First-principles data

Formula, Space group, Case, Functional, Result
Na2BaCuGaSi3, Pmn21, "temperature: 300, carriers: electrons, doping: 19", AMSET in r²SCAN with spin-orbit coupling, μ_n at 300 K from AMSET 49 cm2/V·s; Seebeck coefficient calculated with AMSET at 300 K and an electron concentration of 10¹⁹ cm⁻³ -354 uV/K
InGaN2, "P-4m2, #115", "temperature: 300, carriers: electrons, doping: 19", AMSET in r²SCAN with spin-orbit coupling, "μ_n at 300 K from AMSET 3469 cm2/V·s; Seebeck coefficient calculated with AMSET at 300 K and an electron concentration of 10¹⁹ cm⁻³ -59 uV/K; (S²σ)_max (n-type, T = 300 K, AMSET) 6.0 μW/(cm K²)"